Simulation summary

| Crystal | Symmetry | Functional | Formation energy [eV per atom] |
|---|---|---|---|
| In1 La5 Mg2 | I4/mmm, tetragonal | r2SCAN meta-GGA | -0.2 |